Relaxed structures from a DFT study of interstitial H near the interface of SiO2 on the polar faces of 4H-SiC (model 3)

They can include metastable forms and reference structures, such as a clean host or a free molecule. Learned potentials proposed many of the starting structures, and made any amorphous part.

A periodic cell (C91H9O62Si119, net moment 1 μB), relaxed in r2SCAN:
281
Lattice="11.0972 0 0 -0.4268 11.089 0 -0.2774 0.1456 26.3739" pbc="T T T"
C 4.127 4.506 0.59
C 3.269 7.496 0.575
C 0.035 0.058 0.734
C 8.03 0.793 0.66
C 5.028 1.532 0.684
C 1.958 2.191 0.738
C 10.127 3.018 0.717
C 7.137 3.769 0.671
C 1.152 5.227 0.731
C 6.312 6.715 0.745
C 5.508 9.648 0.658
C 9.296 5.972 0.784
C 0.33 8.178 0.78
C 8.508 8.989 0.81
C 2.413 10.416 0.827
Si 3.714 2.758 1.225
Si 9.771 1.27 1.269
Si 6.735 2.032 1.304
Si 0.724 3.503 1.328
Si 8.851 4.248 1.32
Si 5.852 4.988 1.301
Si 2.862 5.745 1.256
Si 8.028 7.209 1.338
Si 5.012 7.946 1.293
Si 4.185 10.891 1.273
Si -0.106 6.461 1.363
Si 2.023 8.666 1.369
Si 10.227 9.451 1.4
Si 7.172 10.189 1.364
Si 1.623 0.551 1.61
C 9.726 1.28 3.188
C 6.724 2.026 3.188
C 3.719 2.767 3.15
C 0.744 3.503 3.217
C 8.852 4.24 3.208
C 5.857 4.985 3.184
C 2.882 5.735 3.164
C -0.1 6.463 3.242
C 8.013 7.22 3.219
C 5.006 7.945 3.184
C 2.036 8.669 3.25
C 7.16 10.167 3.229
C 4.166 10.892 3.184
C 10.173 9.429 3.272
C 1.611 0.548 3.396
Si 6.296 0.303 3.842
Si 8.436 2.513 3.833
Si 5.433 3.26 3.814
Si 2.454 4.005 3.822
Si 7.574 5.478 3.835
Si 4.58 6.218 3.826
Si 6.72 8.435 3.843
Si 3.341 1.053 3.877
Si 0.308 1.797 3.901
Si 10.562 4.739 3.858
Si 1.607 6.947 3.867
Si 9.723 7.699 3.875
Si 3.739 9.172 3.854
Si 0.764 9.89 3.938
Si 8.876 10.657 3.867
C 6.295 0.298 5.73
C 8.432 2.514 5.727
C 5.437 3.259 5.71
C 2.457 4.002 5.724
C 10.567 4.741 5.748
C 7.573 5.477 5.726
C 4.582 6.218 5.72
C 6.717 8.429 5.732
C 3.736 9.175 5.746
C 3.326 1.049 5.761
C 0.316 1.79 5.776
C 1.607 6.951 5.756
C 9.715 7.696 5.761
C 0.759 9.903 5.806
C 8.865 10.651 5.754
Si 1.607 0.555 6.401
Si 9.709 1.288 6.383
Si 6.719 2.026 6.35
Si 3.737 2.777 6.369
Si 0.752 3.515 6.387
Si 8.858 4.244 6.36
Si 5.862 4.985 6.35
Si 2.884 5.721 6.377
Si -0.101 6.465 6.39
Si 8.003 7.201 6.37
Si 5.01 7.937 6.37
Si 2.037 8.67 6.407
Si 10.141 9.417 6.406
Si 7.151 10.152 6.365
Si 4.167 10.896 6.379
C 6.715 2.023 8.229
C 3.728 2.775 8.248
C 8.864 4.248 8.237
C 5.858 4.985 8.232
C 8.008 7.203 8.249
C 7.149 10.144 8.243
C 1.601 0.555 8.289
C 9.711 1.284 8.255
C 0.753 3.513 8.273
C 2.879 5.722 8.265
C -0.097 6.473 8.277
C 5.005 7.931 8.254
C 2.029 8.673 8.292
C 10.143 9.421 8.288
C 4.156 10.891 8.256
Si 7.15 3.758 8.849
Si 10.983 0.059 8.927
Si 8.002 0.784 8.859
Si 4.997 1.537 8.871
Si 2.034 2.283 8.92
Si 10.135 3.008 8.889
Si 4.153 4.491 8.9
Si 1.174 5.238 8.918
Si 9.291 5.975 8.892
Si 6.302 6.708 8.877
Si 3.301 7.437 8.923
Si 0.321 8.195 8.943
Si 8.439 8.923 8.909
Si 5.439 9.656 8.88
Si 2.45 10.401 8.913
C 7.995 0.773 10.725
C 4.983 1.532 10.748
C 7.153 3.757 10.712
C 10.975 0.066 10.832
C 2.035 2.287 10.823
C 10.131 2.999 10.77
C 4.147 4.491 10.794
C 1.167 5.24 10.814
C 9.305 5.978 10.774
C 6.308 6.709 10.751
C 3.289 7.432 10.831
C 8.449 8.919 10.8
C 5.434 9.648 10.761
C 2.443 10.402 10.806
C 0.323 8.207 10.861
Si 6.712 2.021 11.283
Si 1.594 0.558 11.435
Si 9.657 1.291 11.433
Si 0.728 3.513 11.419
Si 8.857 4.251 11.368
Si 5.88 4.983 11.361
Si 8.017 7.177 11.434
Si 5.018 7.915 11.39
Si 7.15 10.142 11.374
Si 4.161 10.887 11.381
Si 3.752 2.779 11.471
Si 2.864 5.698 11.479
Si -0.103 6.475 11.468
Si 2.035 8.691 11.488
Si 10.133 9.439 11.507
C 6.701 1.987 13.081
C 8.881 4.252 13.197
C 5.859 4.977 13.182
C 7.127 10.121 13.245
C 1.594 0.582 13.322
C 0.702 3.514 13.3
C 8.025 7.163 13.297
C 5.018 7.884 13.264
C 4.171 10.875 13.264
C 9.605 1.29 13.353
C 3.776 2.774 13.437
C 2.852 5.676 13.438
C -0.079 6.486 13.385
C 2.063 8.712 13.432
C 10.144 9.463 13.478
Si 6.306 0.33 13.751
Si 0.224 1.791 13.839
Si 6.747 8.359 13.807
Si 3.349 1.025 13.893
Si 8.251 2.635 13.904
Si 5.648 3.273 13.931
Si 10.5 4.756 13.89
Si 4.627 6.136 13.859
Si 3.836 9.153 13.945
Si 2.384 3.908 14.035
Si 1.628 6.983 14.033
Si 9.679 7.683 13.992
Si 8.762 10.659 13.99
Si 7.531 5.283 14.065
Si 0.787 9.986 14.05
C 7.11 3.553 15.161
O 6.377 0.474 15.386
O 3.415 0.853 15.529
O 0.103 1.848 15.465
O 10.298 4.823 15.541
O 4.783 5.986 15.49
H 9.654 7.638 15.478
O 6.701 8.305 15.452
O 4.176 9.122 15.598
O 8.418 10.66 15.64
O 2.059 3.631 15.69
O 1.748 7.156 15.691
O 1.002 10.23 15.717
H 7.14 3.625 16.241
Si 5.521 8.731 16.45
Si 7.06 11.073 16.437
Si 2.377 0.179 16.548
Si 1.015 2.647 16.521
Si 10.534 4.874 17.119
Si 4.701 6.056 17.074
Si 1.864 6.733 17.238
O 6.206 9.945 17.318
O 1.702 1.434 17.353
O 7.864 1.157 17.472
O 0.019 3.418 17.545
O 5.197 7.55 17.522
O 0.595 5.865 17.6
O 3.182 5.871 17.556
O 5.534 4.879 17.789
O 2.732 10.548 17.794
O 9.321 5.487 18.023
O 1.846 7.87 18.419
Si 7.61 1.657 18.952
O 7.062 3.175 19.025
H 4.692 9.82 18.959
Si 5.753 4.109 19.177
Si 9.643 6.284 19.416
O 10.498 7.691 19.395
Si 2.556 10.597 19.375
O 4.497 3.169 19.601
O 6.524 0.686 19.717
Si 0.917 8.18 19.713
O 4.068 9.663 19.706
O 9.005 1.58 19.772
O 1.288 9.783 19.933
O 8.199 6.685 20.02
O 3.146 0.922 20.107
O 5.991 5.217 20.336
O 10.455 5.215 20.341
O 5.926 7.866 20.593
Si 3.893 2.227 20.77
Si 6.818 6.513 20.812
Si 4.866 8.941 21.095
O 1.281 7.547 21.17
Si 6.309 0.67 21.337
Si 9.101 1.699 21.375
O 5.06 1.611 21.71
O 2.941 3.095 21.722
O 9.499 3.192 21.79
Si 10.401 4.528 21.798
O 5.563 10.218 21.771
O 3.662 8.297 21.89
O 10.143 0.643 21.994
O 7.642 1.283 21.991
O 2.879 5.752 22.089
Si 2.429 7.298 22.284
O 0.749 4.218 22.42
O 7.125 6.336 22.387
Si 2.346 4.304 22.614
O 9.672 5.574 22.765
O 8.734 9.639 23.246
Si 8.29 5.978 23.448
Si 9.503 11.057 23.446
O 2.021 7.631 23.837
O -0.126 11.017 24.108
O 2.748 4.204 24.186
O 8.672 7.279 24.303
O 9.026 0.848 24.443
Si 8.056 8.741 24.416
O 7.839 4.87 24.499
O 6.446 8.614 24.485
O 5.319 4.198 24.587
O 3.97 9.118 24.646
O 5.974 11.096 24.641
O 7.109 2.422 24.655
O 4.072 6.432 24.735
Si 3.943 4.849 25.108
Si 3.166 7.753 25.053
Si 7.592 0.995 25.189
Si 6.778 3.88 25.201
Si 5.391 9.675 25.184
Si 0.824 0.394 25.561
O 1.366 1.969 25.687
O 8.524 9.448 25.778
O 1.747 10.546 25.773
H 4.759 1.66 25.959
H 9.882 3.189 25.993
H 0.817 5.367 26.006
H 6.054 6.857 26.024
H 9.059 6.128 26.071
H 0.051 8.335 26.056

A periodic cell (C91H9O62Si119, charge -1), relaxed in r2SCAN:
281
Lattice="11.0972 0 0 -0.4268 11.089 0 -0.2774 0.1456 26.3739" pbc="T T T"
C 4.116 4.509 0.604
C 3.254 7.493 0.589
C 0.014 0.065 0.73
C 8.009 0.797 0.659
C 5.013 1.537 0.687
C 1.942 2.194 0.739
C 10.114 3.022 0.721
C 7.126 3.779 0.672
C 1.142 5.229 0.738
C 5.486 9.653 0.671
C 9.285 5.976 0.788
C 6.299 6.72 0.753
C 0.315 8.182 0.78
C 8.488 8.993 0.807
C 2.388 10.421 0.816
Si 3.702 2.764 1.219
Si 9.748 1.271 1.256
Si 6.724 2.039 1.293
Si 0.712 3.506 1.324
Si 8.836 4.252 1.313
Si 5.84 4.991 1.296
Si 2.855 5.748 1.257
Si 8.015 7.214 1.331
Si 4.995 7.95 1.289
Si 4.168 10.893 1.262
Si -0.117 6.464 1.356
Si 2.011 8.667 1.36
Si 10.209 9.457 1.387
Si 7.152 10.194 1.355
Si 1.603 0.552 1.597
C 9.717 1.282 3.19
C 6.716 2.028 3.19
C 3.712 2.767 3.156
C 0.737 3.504 3.222
C 8.847 4.242 3.211
C 5.851 4.987 3.19
C 2.875 5.735 3.174
C -0.106 6.465 3.244
C 8.007 7.223 3.222
C 4.999 7.946 3.192
C 7.153 10.168 3.232
C 4.155 10.894 3.186
C 2.028 8.673 3.252
C 10.166 9.432 3.271
C 1.603 0.549 3.393
Si 6.29 0.304 3.836
Si 8.429 2.514 3.827
Si 5.428 3.261 3.81
Si 2.45 4.005 3.82
Si 7.569 5.48 3.83
Si 4.576 6.22 3.825
Si 6.714 8.437 3.839
Si 3.333 1.053 3.872
Si 0.301 1.797 3.894
Si 10.557 4.741 3.852
Si 1.603 6.95 3.862
Si 9.717 7.702 3.869
Si 3.733 9.174 3.85
Si 0.757 9.892 3.933
Si 8.868 10.657 3.861
C 6.296 0.296 5.734
C 8.433 2.513 5.73
C 5.439 3.257 5.715
C 2.459 4.001 5.728
C 10.57 4.741 5.75
C 7.575 5.477 5.73
C 4.584 6.218 5.726
C 6.718 8.429 5.737
C 3.325 1.046 5.764
C 0.318 1.788 5.779
C 1.609 6.953 5.759
C 9.717 7.697 5.764
C 3.737 9.175 5.75
C 0.758 9.903 5.81
C 8.865 10.648 5.758
Si 6.721 2.023 6.346
Si 5.864 4.985 6.346
Si 1.609 0.554 6.401
Si 9.711 1.285 6.379
Si 3.74 2.774 6.365
Si 0.756 3.514 6.381
Si 8.862 4.244 6.353
Si 2.886 5.722 6.372
Si -0.097 6.466 6.385
Si 8.006 7.201 6.364
Si 5.012 7.937 6.368
Si 2.039 8.671 6.406
Si 10.141 9.416 6.407
Si 7.153 10.15 6.366
Si 4.169 10.895 6.379
C 6.724 2.016 8.231
C 8.875 4.245 8.236
C 5.866 4.983 8.235
C 8.017 7.2 8.25
C 1.61 0.552 8.297
C 9.72 1.277 8.257
C 3.737 2.77 8.251
C 0.765 3.51 8.273
C 2.887 5.722 8.266
C -0.086 6.472 8.277
C 5.013 7.931 8.259
C 2.04 8.674 8.298
C 10.149 9.417 8.3
C 7.16 10.138 8.256
C 4.166 10.89 8.264
Si 7.16 3.75 8.837
Si 10.995 0.055 8.932
Si 8.012 0.779 8.864
Si 5.008 1.533 8.876
Si 2.045 2.28 8.922
Si 10.151 3 8.876
Si 4.157 4.486 8.891
Si 1.185 5.236 8.915
Si 9.304 5.976 8.882
Si 6.312 6.709 8.871
Si 3.311 7.436 8.926
Si 0.336 8.193 8.946
Si 8.448 8.913 8.921
Si 5.448 9.655 8.888
Si 2.464 10.4 8.922
C 8.01 0.764 10.736
C 7.168 3.75 10.701
C 6.325 6.71 10.749
C -0.103 0.06 10.843
C 5.002 1.53 10.761
C 2.053 2.284 10.832
C 10.156 2.987 10.755
C 4.154 4.484 10.786
C 1.185 5.236 10.815
C 9.326 5.977 10.766
C 3.307 7.428 10.836
C 8.465 8.9 10.833
C 5.45 9.644 10.774
C 2.467 10.403 10.82
C 0.349 8.203 10.866
Si 6.73 2.017 11.292
Si 8.887 4.241 11.316
Si 5.883 4.981 11.316
Si 9.675 1.287 11.432
Si 0.746 3.511 11.419
Si 8.034 7.154 11.44
Si 5.031 7.912 11.403
Si 7.163 10.132 11.393
Si 4.185 10.887 11.411
Si 1.617 0.555 11.451
Si 3.769 2.774 11.479
Si 2.881 5.697 11.485
Si -0.077 6.472 11.47
Si 2.062 8.693 11.504
Si 10.164 9.43 11.517
C 6.728 1.996 13.099
C 8.916 4.249 13.135
C 5.869 4.984 13.131
C 1.624 0.587 13.335
C 0.718 3.515 13.297
C 5.042 7.875 13.277
C 7.156 10.103 13.262
C 4.215 10.883 13.299
C 9.626 1.291 13.355
C 2.878 5.673 13.443
C -0.049 6.482 13.388
C 8.044 7.106 13.362
C 2.101 8.721 13.438
C 3.804 2.778 13.461
C 10.181 9.451 13.47
Si 6.355 0.333 13.8
Si 3.378 1.02 13.946
Si 0.251 1.791 13.851
Si 8.296 2.65 13.871
Si 5.663 3.299 13.902
Si 10.521 4.755 13.899
Si 7.55 5.261 13.891
Si 4.647 6.131 13.888
Si 6.757 8.345 13.853
Si 1.665 6.994 14.045
Si 9.731 7.68 14.019
Si 3.878 9.158 13.989
Si 8.804 10.64 13.989
Si 2.397 3.912 14.054
Si 0.829 9.992 14.087
C 7.178 3.727 15.117
O 6.546 0.575 15.406
O 0.096 1.865 15.46
O 10.197 4.821 15.523
O 4.868 5.908 15.495
H 9.714 7.651 15.501
O 6.728 8.22 15.473
O 3.444 0.832 15.567
O 4.262 9.138 15.616
O 8.517 10.59 15.614
O 2.054 3.635 15.681
O 1.787 7.2 15.675
O 1.041 10.243 15.73
H 7.179 3.71 16.203
Si 1.016 2.645 16.534
Si 5.592 8.732 16.514
Si 7.213 11.093 16.469
Si 2.42 0.165 16.638
Si 10.504 4.872 17.116
Si 4.73 6.01 17.105
Si 1.867 6.751 17.234
O 1.711 1.452 17.345
O 6.357 9.949 17.263
O 8.181 1.194 17.397
O -0.001 3.421 17.514
O 0.592 5.859 17.473
O 3.184 5.875 17.493
O 5.255 7.502 17.509
O 5.483 4.796 17.831
O 2.721 10.553 17.876
O 9.319 5.47 18.042
O 1.808 7.848 18.406
Si 7.861 1.596 18.931
O 6.879 2.903 18.915
Si 5.69 3.95 19.215
Si 9.611 6.229 19.482
O 10.516 7.589 19.451
Si 2.552 10.516 19.505
O 7.3 0.3 19.672
O 4.375 3.144 19.692
Si 0.908 8.195 19.727
H 5.213 0.667 19.804
O 9.177 2.036 19.781
O 1.097 9.805 19.833
O 3.716 9.464 19.944
O 8.164 6.665 20.029
O 2.937 0.886 20.218
O 6.087 5.062 20.331
O 10.383 5.113 20.383
O 5.794 7.737 20.51
Si 6.749 6.465 20.785
Si 3.86 2.093 20.863
Si 6.192 0.601 20.976
Si 4.772 8.902 21.043
O 1.397 7.588 21.161
Si 8.965 1.826 21.385
O 5.59 10.155 21.633
O 7.466 1.423 21.81
O 5.036 1.559 21.825
O 2.886 3.009 21.81
Si 10.35 4.518 21.89
O 10 0.701 21.96
O 9.393 3.24 22.055
O 2.842 5.682 22.119
O 3.84 8.126 22.127
Si 2.497 7.258 22.305
O 7.086 6.328 22.375
O 0.701 4.205 22.502
Si 2.31 4.24 22.643
O 9.68 5.68 22.783
O 8.725 9.641 23.25
Si 8.258 6.005 23.427
Si 9.439 11.095 23.39
O 1.993 7.577 23.865
O -0.182 11.079 24.079
O 2.712 4.201 24.241
O 8.592 7.288 24.337
O 8.973 0.833 24.447
Si 8.02 8.765 24.408
O 7.839 4.887 24.499
O 6.411 8.648 24.512
O 5.306 4.214 24.605
O 7.092 2.441 24.675
O 3.907 9.142 24.708
O 5.901 11.127 24.677
O 4.079 6.439 24.778
Si 3.14 7.745 25.045
Si 3.922 4.852 25.106
Si 7.546 1.001 25.17
Si 6.772 3.903 25.183
Si 5.343 9.695 25.179
Si 0.784 0.413 25.529
O 1.339 1.982 25.695
O 8.512 9.453 25.785
O 1.703 10.56 25.768
H 4.745 1.668 25.962
H 9.868 3.195 25.996
H 0.817 5.367 26.012
H 6.04 6.866 26.032
H 9.04 6.137 26.072
H 0.04 8.336 26.056

A periodic cell (C91H9O62Si119, charge -1), relaxed in r2SCAN:
281
Lattice="11.0972 0 0 -0.4268 11.089 0 -0.2774 0.1456 26.3739" pbc="T T T"
C 4.128 4.507 0.583
C 3.256 7.499 0.578
C 0.019 0.059 0.734
C 8.016 0.788 0.657
C 5.019 1.53 0.689
C 1.947 2.191 0.737
C 10.12 3.018 0.725
C 7.131 3.757 0.708
C 1.145 5.227 0.734
C 5.491 9.647 0.667
C 9.29 5.979 0.801
C 6.303 6.708 0.758
C 0.323 8.179 0.783
C 8.497 8.967 0.791
C 2.396 10.419 0.826
Si 3.708 2.763 1.209
Si 2.862 5.75 1.24
Si 9.755 1.267 1.258
Si 6.728 2.024 1.308
Si 0.717 3.504 1.324
Si 8.844 4.249 1.322
Si 5.844 4.982 1.302
Si 8.017 7.207 1.346
Si 4.996 7.944 1.285
Si 7.163 10.178 1.339
Si 4.175 10.887 1.264
Si -0.11 6.464 1.362
Si 2.018 8.665 1.363
Si 10.211 9.449 1.383
Si 1.609 0.55 1.602
C 3.716 2.768 3.149
C 9.721 1.281 3.19
C 6.72 2.021 3.198
C 0.741 3.505 3.221
C 8.852 4.242 3.218
C 5.853 4.984 3.194
C 2.88 5.736 3.164
C -0.101 6.465 3.247
C 8.008 7.218 3.231
C 5.001 7.945 3.19
C 7.161 10.162 3.222
C 4.16 10.893 3.187
C 2.031 8.673 3.254
C 10.167 9.43 3.268
C 1.606 0.55 3.396
Si 6.295 0.297 3.836
Si 8.434 2.513 3.83
Si 5.43 3.259 3.811
Si 2.454 4.007 3.815
Si 7.571 5.478 3.835
Si 4.577 6.22 3.823
Si 6.716 8.436 3.839
Si 3.736 9.174 3.85
Si 3.337 1.054 3.87
Si 0.304 1.799 3.894
Si 10.562 4.742 3.856
Si 1.607 6.95 3.861
Si 9.72 7.702 3.87
Si 0.759 9.892 3.932
Si 8.872 10.656 3.859
C 6.299 0.297 5.733
C 8.435 2.517 5.731
C 5.439 3.26 5.714
C 2.461 4.006 5.724
C 7.576 5.48 5.732
C 4.584 6.222 5.724
C 6.719 8.433 5.736
C 3.737 9.179 5.749
C 3.326 1.051 5.761
C 0.318 1.794 5.778
C 10.572 4.746 5.751
C 1.611 6.957 5.758
C 9.718 7.701 5.764
C 0.758 9.908 5.809
C 8.866 10.652 5.756
Si 6.721 2.026 6.344
Si 5.863 4.989 6.345
Si 1.609 0.559 6.398
Si 9.712 1.29 6.378
Si 3.739 2.779 6.363
Si 0.757 3.52 6.38
Si 8.863 4.248 6.354
Si 2.886 5.727 6.371
Si -0.096 6.471 6.385
Si 8.006 7.206 6.364
Si 5.012 7.942 6.366
Si 2.039 8.676 6.404
Si 10.142 9.421 6.407
Si 7.155 10.153 6.365
Si 4.169 10.9 6.376
C 6.722 2.026 8.228
C 3.734 2.779 8.248
C 8.874 4.255 8.236
C 5.863 4.992 8.233
C 8.016 7.21 8.249
C 1.607 0.561 8.294
C 9.719 1.287 8.255
C 0.764 3.52 8.271
C 2.884 5.731 8.264
C -0.088 6.483 8.276
C 5.011 7.941 8.256
C 2.037 8.683 8.296
C 10.147 9.427 8.3
C 7.159 10.147 8.254
C 4.164 10.899 8.26
Si 7.158 3.76 8.835
Si 10.993 0.065 8.932
Si 8.011 0.79 8.86
Si 5.005 1.544 8.871
Si 2.042 2.29 8.921
Si 10.149 3.011 8.875
Si 4.154 4.495 8.889
Si 1.182 5.246 8.913
Si 9.302 5.986 8.881
Si 6.31 6.719 8.867
Si 3.308 7.446 8.922
Si 0.332 8.203 8.947
Si 8.446 8.923 8.919
Si 5.446 9.665 8.883
Si 2.46 10.41 8.918
C 8.007 0.781 10.731
C 7.166 3.765 10.697
C 6.321 6.725 10.744
C -0.108 0.074 10.844
C 4.998 1.545 10.755
C 2.047 2.298 10.831
C 10.152 3.003 10.754
C 4.147 4.498 10.783
C 1.178 5.252 10.812
C 9.322 5.992 10.766
C 3.302 7.443 10.831
C 8.461 8.915 10.832
C 5.446 9.661 10.766
C 2.459 10.417 10.814
C 0.341 8.218 10.869
Si 6.726 2.033 11.285
Si 8.885 4.257 11.317
Si 5.878 4.995 11.309
Si 9.671 1.303 11.429
Si 0.742 3.527 11.42
Si 8.028 7.169 11.437
Si 5.027 7.931 11.392
Si 7.159 10.15 11.386
Si 4.176 10.902 11.398
Si 1.612 0.57 11.453
Si 3.764 2.787 11.476
Si 2.872 5.713 11.479
Si -0.082 6.488 11.474
Si 2.055 8.708 11.501
Si 10.156 9.447 11.523
C 6.722 2.016 13.093
C 8.913 4.271 13.138
C 5.861 5.002 13.122
C 1.615 0.604 13.338
C 9.62 1.315 13.35
C 0.713 3.536 13.297
C 5.037 7.899 13.262
C 7.15 10.129 13.255
C 4.201 10.9 13.279
C 2.866 5.694 13.431
C -0.056 6.502 13.395
C 8.035 7.125 13.358
C 2.092 8.739 13.434
C 3.799 2.793 13.458
C 10.167 9.475 13.484
Si 6.335 0.351 13.776
Si 6.751 8.372 13.836
Si 3.372 1.034 13.946
Si 0.244 1.813 13.852
Si 8.289 2.671 13.865
Si 5.654 3.318 13.896
Si 10.517 4.775 13.911
Si 7.54 5.282 13.885
Si 4.634 6.157 13.858
Si 2.395 3.931 14.048
Si 9.72 7.699 14.024
Si 3.869 9.179 13.974
Si 8.789 10.677 13.998
Si 1.659 7.016 14.053
Si 0.823 10.009 14.094
C 7.168 3.746 15.111
O 6.471 0.58 15.386
O 0.079 1.899 15.458
O 10.204 4.839 15.54
O 4.829 5.952 15.46
H 9.697 7.666 15.505
O 6.736 8.286 15.456
O 3.451 0.828 15.564
O 4.255 9.167 15.601
O 8.479 10.694 15.626
O 2.061 3.649 15.676
O 1.786 7.233 15.682
O 1.047 10.247 15.735
H 7.172 3.741 16.196
Si 1.023 2.659 16.527
Si 5.588 8.772 16.494
Si 7.141 11.14 16.457
Si 2.435 0.16 16.648
Si 10.527 4.893 17.135
Si 4.72 6.064 17.064
O 1.71 1.455 17.322
Si 1.863 6.815 17.257
O 6.337 9.98 17.272
O 7.973 1.261 17.423
O 0.03 3.442 17.528
O 0.606 5.892 17.481
O 3.191 5.949 17.513
O 5.282 7.53 17.465
O 5.516 4.847 17.724
O 2.723 10.569 17.908
O 9.352 5.451 18.093
O 1.785 7.915 18.429
Si 7.638 1.727 18.923
O 7.083 3.243 18.965
Si 5.732 4.119 19.156
O 10.47 7.632 19.417
O 4.495 3.141 19.505
Si 9.627 6.237 19.525
H 4.962 8.379 19.545
Si 2.433 10.663 19.541
O 6.556 0.718 19.572
Si 0.832 8.309 19.709
O 0.954 9.933 19.742
O 9.02 1.67 19.768
O 2.801 1.153 19.998
O 8.179 6.59 20.097
O 5.894 5.262 20.27
O 3.552 9.944 20.375
O 10.461 5.182 20.461
Si 3.828 2.21 20.669
Si 4.838 8.824 20.932
Si 6.84 6.369 21
Si 6.254 0.545 21.174
O 1.278 7.762 21.174
Si 9.005 1.712 21.381
O 6.145 7.717 21.388
O 4.968 1.451 21.524
O 5.705 10.106 21.597
O 3.125 3.189 21.73
O 7.533 1.274 21.906
O 9.398 3.191 21.877
Si 10.45 4.417 21.887
O 10.059 0.65 21.994
O 3.791 8.092 22.003
O 2.598 5.76 22.102
Si 2.411 7.365 22.267
O 0.776 3.888 22.405
O 7.356 5.613 22.354
Si 2.338 4.261 22.607
O 9.945 5.458 23.013
O 8.713 9.616 23.261
Si 9.448 11.049 23.43
Si 8.446 5.754 23.498
O 1.96 7.673 23.854
O -0.177 11.033 24.108
O 2.8 4.187 24.186
O 8.557 7.201 24.18
O 8.979 0.84 24.449
Si 8.01 8.675 24.372
O 5.416 4.355 24.611
O 6.41 8.584 24.553
O 6.997 2.4 24.682
O 8.061 4.744 24.691
O 4.039 6.466 24.748
O 3.913 9.162 24.689
O 5.94 11.078 24.652
Si 3.118 7.78 25.018
Si 3.969 4.883 25.081
Si 7.545 0.985 25.172
Si 6.819 3.882 25.233
Si 5.357 9.664 25.177
Si 0.795 0.403 25.543
O 1.341 1.977 25.692
O 8.556 9.327 25.758
O 1.718 10.558 25.778
H 4.762 1.657 25.964
H 9.87 3.2 26.002
H 0.808 5.368 26.008
H 6.048 6.855 26.037
H 9.046 6.145 26.087
H 0.049 8.331 26.059
